First-principles data

formula & symmetry & system & functional & wavenumber of the lowest-lying optical phonon at the Brillouin zone centre (negative if imaginary) [cm⁻¹] \\
\hline
VFe2Al & Fm-3m & -3% uniaxial strain along [001] & DFT (PBEsol) & 236.8 \\
MgZnSe2 & P3m1 & - & DFT (r2SCAN) & 55.94 \\
ordered PbSn0.5Ge0.5 & No. 115 & - & DFT (LDA) & 22.65 \\
IPSi & No. 46 & - & PBE+D3(BJ) & 67.71 \\